formula & space group & case & method & remark & result \\
\hline
Ca$_{2}$SnO$_{4}$ (dicalcium stannate) & No. 55 & nitrogen-on-oxygen substitution, on the 4g position, fractional coordinates 0.23, 0.05, 0 & r²SCAN with HSE06 band edges & - & (2+/3+) defect level above the top of the valence band 0.85 eV; (2+/3+) defect level below the bottom of the conduction band 3.64 eV; (1-/0) defect level above the top of the valence band 2.53 eV; (1-/0) defect level below the bottom of the conduction band 1.97 eV \\
ordered Ge$_{0.5}$Si$_{0.5}$O$_{2}$ & No. 152 & oxygen monovacancy, 6c position, (x, y, z) = (0.11, 0.7, 0.28) & DD-RSH-CAM & further charges may be stable & (0/2+) defect level above the top of the valence band 4.42 eV; (0/2+) defect level below the bottom of the conduction band 4.92 eV \\